DFT results

Q: What does DFT-r2SCAN give for a neutral Hf_Te center in Hf3Te in #1 (32-atom supercell)?
A: The density of states within about 0.4 eV of the Fermi level is 0.659 states/eV per atom.

Q: What does DFT-HSE06 give for a neutral Mn_Co center (next to 4 B, 7 Co and 4 Mn) in MnCo3B2 in #42 (36-atom supercell)?
A: The density of states within about 0.4 eV of the Fermi level is 0.197 states/eV per atom, the spin polarisation near the Fermi level is -11.40 %, the net spin moment of the cell is 45.89 μB and the largest spin moment on one atom is 3.286 μB.

Q: What does DFT (LDA) give for Nb2MoRu in #123?
A: The density of states within about 0.4 eV of the Fermi level is 0.591 states/eV per atom.

Task: estimate the DFT (LDA) result for a Sn_Ge center (4-fold site) in MnCo4Ge6 in #121 (1/18 substitution).
Answer: density of states within about 0.4 eV of the Fermi level 0.445 states/eV per atom, spin polarisation near the Fermi level -18.88 %, net spin moment of the cell 13.8 μB and largest spin moment on one atom 4.092 μB

Task: estimate the optB88-vdW result for Pt2Se3Te in #1.
Answer: density of states within about 0.4 eV of the Fermi level 0.302 states/eV per atom

Task: estimate the DFT-HSE06 result for a neutral Sn_Pd center (site 2 of 5) in NbPd12Sn3 in #123 (32-atom supercell).
Answer: density of states within about 0.4 eV of the Fermi level 0.371 states/eV per atom

Task: estimate the DFT (LDA) result for a neutral Pd_Ge center in BaPd2Ge in #194 (32-atom supercell).
Answer: density of states within about 0.4 eV of the Fermi level 0.529 states/eV per atom

Q: What does MS-B86bl give for Ti2Ni-type Hf2Rh?
A: The density of states within about 0.4 eV of the Fermi level is 0.871 states/eV per atom.

Q: What does DFT-HSE06 give for a neutral V_Sn center in BaNi2Sn2O7 in #139 (24-atom supercell) (remark: not the ground state)?
A: The density of states within about 0.4 eV of the Fermi level is 0.058 states/eV per atom, the spin polarisation near the Fermi level is 54.94 %, the net spin moment of the cell is 4 μB and the largest spin moment on one atom is 1.052 μB.

Task: estimate the DFT-PBEsol result for an Au_Pt center in Mg2LaPt2 in #139 (1/10 substitution).
Answer: density of states within about 0.4 eV of the Fermi level 0.483 states/eV per atom

Task: estimate the HSE12 result for a Fe_Mn center (14-fold site) in Mn4Co5Ni in #123 (25% Fe substitution) (remark: doubtful: the cell isn't fully relaxed).
Answer: density of states within about 0.4 eV of the Fermi level 0.229 states/eV per atom, spin polarisation near the Fermi level -3.48 %, net spin moment of the cell 24.8 μB and largest spin moment on one atom 4.014 μB

Q: What does DFT-HSE06 give for an Ir_Co center in HfFeCoGa in #216 (1/8 substitution)?
A: The density of states within about 0.4 eV of the Fermi level is 0.019 states/eV per atom.

Task: estimate the DFT-r2SCAN result for an O_P center (site 3 of 5) in TaNb7P8 in #35 (12.5% O substitution).
Answer: density of states within about 0.4 eV of the Fermi level 0.327 states/eV per atom

Q: What does MVS give for Ba2In7Al in C222?
A: The density of states within about 0.4 eV of the Fermi level is 0.238 states/eV per atom.

Task: estimate the DFT-PBEsol result for NbFe2 in #227.
Answer: density of states within about 0.4 eV of the Fermi level 1.337 states/eV per atom, spin polarisation near the Fermi level -4.09 % and largest spin moment on one atom 0.997 μB

Task: estimate the rev-vdW-DF2 result for Ni8PtSi3 in #1 (large pair separation).
Answer: density of states within about 0.4 eV of the Fermi level 0.698 states/eV per atom

Task: estimate the DFT-r2SCAN result for a Na_Sr center in Sr2NiTaO6 in #87 (1/8 substitution).
Answer: density of states within about 0.4 eV of the Fermi level 0.139 states/eV per atom, spin polarisation near the Fermi level 97.05 %, net spin moment of the cell 3 μB and largest spin moment on one atom 0.824 μB

Task: estimate the DFT-HSE06 result for YSc2N in #166.
Answer: density of states within about 0.4 eV of the Fermi level 0.800 states/eV per atom

Q: What does HSEsol give for Fe substituting for Al (next to 1 Al and 4 Au) in Ba2Au2Al6Si3 in I4mm (1 in 12)?
A: The density of states within about 0.4 eV of the Fermi level is 0.278 states/eV per atom, the spin polarisation near the Fermi level is 1.23 %, the net spin moment of the cell is 3.518 μB and the largest spin moment on one atom is 3.554 μB.

Q: What does BEEF-vdW give for Hf substituting for Y (next to 12 Si) in Y2PtSi3 in P6/mmm (1 in 8)?
A: The density of states within about 0.4 eV of the Fermi level is 0.333 states/eV per atom.

Task: estimate the HSE12s result for a La_Nb center in Nb3S4 in #176 (8.33% La substitution).
Answer: density of states within about 0.4 eV of the Fermi level 0.215 states/eV per atom

Q: What does r2SCAN+D3(BJ) give for KCu4S3 in #123?
A: The density of states within about 0.4 eV of the Fermi level is 0.484 states/eV per atom.

Q: What does DFT-PBEsol give for a Hf_Zr center (site 4 of 4) in Zr4VCN4 in #8 (1/12 substitution)?
A: The density of states within about 0.4 eV of the Fermi level is 0.388 states/eV per atom.

Task: estimate the DFT-PBEsol result for a neutral V_Sc center (14-fold site) in Sc3PdAg2 in #123 (24-atom supercell).
Answer: density of states within about 0.4 eV of the Fermi level 0.914 states/eV per atom